Computed values

Crystal  Space group  Method  Result
KGeF3  P21/m  r2SCAN+rVV10  ⟨V_Bader⟩(K) 19.4 Å³; ⟨V_Bader⟩(Ge) 19.6 Å³; ⟨V_Bader⟩(F) 16.2 Å³
tetragonal Ba2Pt4AgGe3  P-4m2  r2SCAN meta-GGA  ⟨V_Bader⟩(Ba) 23.6 Å³; ⟨V_Bader⟩(Pt) 24.1 Å³; ⟨V_Bader⟩(Ag) 18.4 Å³; ⟨V_Bader⟩(Ge) 16.9 Å³
orthorhombic NiPt5Ga2  Pbam  r2SCAN meta-GGA  ⟨V_Bader⟩(Ni) 10.2 Å³; ⟨V_Bader⟩(Pt) 16.9 Å³; ⟨V_Bader⟩(Ga) 10.2 Å³
monoclinic Ba6BiSb2P  P21/c  r2SCAN+rVV10  ⟨V_Bader⟩(Ba) 34.7 Å³; ⟨V_Bader⟩(Bi) 63.9 Å³; ⟨V_Bader⟩(Sb) 68.0 Å³; ⟨V_Bader⟩(P) 45.5 Å³
tetragonal Zr2TiAgC  P4/mmm  r2SCAN meta-GGA  ⟨V_Bader⟩(Zr) 15.2 Å³; ⟨V_Bader⟩(Ti) 12.2 Å³; ⟨V_Bader⟩(Ag) 29.2 Å³; ⟨V_Bader⟩(C) 14.7 Å³
tetragonal BaSr2CaCu  P4/mmm  r2SCAN meta-GGA  ⟨V_Bader⟩(Ba) 40.8 Å³; ⟨V_Bader⟩(Sr) 32.6 Å³; ⟨V_Bader⟩(Ca) 81.1 Å³; ⟨V_Bader⟩(Cu) 48.7 Å³
RbTlPuCl6  Cc  r2SCAN+U  ⟨V_Bader⟩(Rb) 29.0 Å³; ⟨V_Bader⟩(Tl) 33.2 Å³; ⟨V_Bader⟩(Pu) 17.9 Å³; ⟨V_Bader⟩(Cl) 32.9 Å³
monoclinic C5H10CuO6  P21  r2SCAN+rVV10  ⟨V_Bader⟩(Cu) 10.0 Å³; ⟨V_Bader⟩(H) 4.4 Å³; ⟨V_Bader⟩(C) 6.9 Å³; ⟨V_Bader⟩(O) 15.3 Å³
orthorhombic Cs2ZrAg2Po4  C222  r2SCAN+rVV10  ⟨V_Bader⟩(Cs) 39.6 Å³; ⟨V_Bader⟩(Zr) 18.0 Å³; ⟨V_Bader⟩(Ag) 26.0 Å³; ⟨V_Bader⟩(Po) 48.7 Å³
Fr3BrF2  Immm  r2SCAN+rVV10  ⟨V_Bader⟩(Fr) 42.0 Å³; ⟨V_Bader⟩(Br) 46.2 Å³; ⟨V_Bader⟩(F) 18.7 Å³
orthorhombic Sc3TaN4  Cmmm  r2SCAN meta-GGA  ⟨V_Bader⟩(Sc) 8.7 Å³; ⟨V_Bader⟩(Ta) 10.9 Å³; ⟨V_Bader⟩(N) 12.8 Å³
monoclinic LaV(PO4)2  C2/m  r2SCAN+U  ⟨V_Bader⟩(La) 18.2 Å³; ⟨V_Bader⟩(V) 8.0 Å³; ⟨V_Bader⟩(P) 2.7 Å³; ⟨V_Bader⟩(O) 15.0 Å³
monoclinic RbHPO3F  P21/c  r2SCAN meta-GGA  ⟨V_Bader⟩(Rb) 26.8 Å³; ⟨V_Bader⟩(H) 1.2 Å³; ⟨V_Bader⟩(P) 3.0 Å³; ⟨V_Bader⟩(O) 19.3 Å³; ⟨V_Bader⟩(F) 16.1 Å³
Y8Pd2Pt  C2/m  r2SCAN meta-GGA  ⟨V_Bader⟩(Y) 21.1 Å³; ⟨V_Bader⟩(Pd) 39.1 Å³; ⟨V_Bader⟩(Pt) 44.5 Å³
cubic LaYPdCu  F-43m  r2SCAN meta-GGA  ⟨V_Bader⟩(La) 22.4 Å³; ⟨V_Bader⟩(Y) 17.1 Å³; ⟨V_Bader⟩(Pd) 28.8 Å³; ⟨V_Bader⟩(Cu) 23.6 Å³
tetragonal RaSrCl4  P4/mmm  r2SCAN+rVV10  ⟨V_Bader⟩(Ra) 29.9 Å³; ⟨V_Bader⟩(Sr) 19.3 Å³; ⟨V_Bader⟩(Cl) 32.9 Å³
eta-MgZn2  P63/mmc  r2SCAN meta-GGA  ⟨V_Bader⟩(Mg) 6.6 Å³; ⟨V_Bader⟩(Zn) 20.7 Å³
orthorhombic YSeBr  Pmmn  r2SCAN+rVV10  ⟨V_Bader⟩(Y) 15.0 Å³; ⟨V_Bader⟩(Se) 36.6 Å³; ⟨V_Bader⟩(Br) 39.8 Å³
ScNiAl4  Cmcm  r2SCAN meta-GGA  ⟨V_Bader⟩(Sc) 12.0 Å³; ⟨V_Bader⟩(Ni) 28.0 Å³; ⟨V_Bader⟩(Al) 14.0 Å³
Re2O3(PO4)2  Pnma  r2SCAN meta-GGA  ⟨V_Bader⟩(Re) 9.6 Å³; ⟨V_Bader⟩(P) 2.7 Å³; ⟨V_Bader⟩(O) 15.2 Å³
monoclinic Gd2O3  C2/m  r2SCAN meta-GGA  ⟨V_Bader⟩(Gd) 14.6 Å³; ⟨V_Bader⟩(O) 14.3 Å³
monoclinic CsNaAgI3  P21/m  r2SCAN+rVV10  ⟨V_Bader⟩(Cs) 39.3 Å³; ⟨V_Bader⟩(Na) 10.3 Å³; ⟨V_Bader⟩(Ag) 22.6 Å³; ⟨V_Bader⟩(I) 52.4 Å³
tetragonal RaSr2F6  I4/mmm  r2SCAN meta-GGA  ⟨V_Bader⟩(Ra) 27.2 Å³; ⟨V_Bader⟩(Sr) 16.9 Å³; ⟨V_Bader⟩(F) 16.2 Å³
monoclinic Zr5TiIr6  C2/m  r2SCAN meta-GGA  ⟨V_Bader⟩(Zr) 12.8 Å³; ⟨V_Bader⟩(Ti) 8.8 Å³; ⟨V_Bader⟩(Ir) 23.3 Å³
hexagonal SrCo3Si2  P6/mmm  r2SCAN meta-GGA  ⟨V_Bader⟩(Sr) 16.2 Å³; ⟨V_Bader⟩(Co) 14.3 Å³; ⟨V_Bader⟩(Si) 13.2 Å³
orthorhombic TiPt4Zn3  Pmma  r2SCAN meta-GGA  ⟨V_Bader⟩(Ti) 8.9 Å³; ⟨V_Bader⟩(Pt) 19.0 Å³; ⟨V_Bader⟩(Zn) 10.4 Å³
tetragonal Ag2MnSiSe4  I-42m  r2SCAN+rVV10  ⟨V_Bader⟩(Ag) 23.1 Å³; ⟨V_Bader⟩(Mn) 15.8 Å³; ⟨V_Bader⟩(Si) 8.8 Å³; ⟨V_Bader⟩(Se) 31.2 Å³
tetragonal Nb4Ru5In  P4/mmm  r2SCAN meta-GGA  ⟨V_Bader⟩(Nb) 13.1 Å³; ⟨V_Bader⟩(Ru) 18.3 Å³; ⟨V_Bader⟩(In) 15.9 Å³
CsBaTaS4  P21/m  r2SCAN+rVV10  ⟨V_Bader⟩(Cs) 39.4 Å³; ⟨V_Bader⟩(Ba) 27.1 Å³; ⟨V_Bader⟩(Ta) 14.3 Å³; ⟨V_Bader⟩(S) 36.1 Å³
Y2Ag2Al3  C2/m  r2SCAN meta-GGA  ⟨V_Bader⟩(Y) 16.9 Å³; ⟨V_Bader⟩(Ag) 27.8 Å³; ⟨V_Bader⟩(Al) 18.0 Å³
monoclinic Ra2GeF8  C2/m  r2SCAN meta-GGA  ⟨V_Bader⟩(Ra) 27.9 Å³; ⟨V_Bader⟩(Ge) 5.4 Å³; ⟨V_Bader⟩(F) 14.8 Å³
monoclinic Cs5IF4  C2/m  r2SCAN+rVV10  ⟨V_Bader⟩(Cs) 37.1 Å³; ⟨V_Bader⟩(I) 59.1 Å³; ⟨V_Bader⟩(F) 18.5 Å³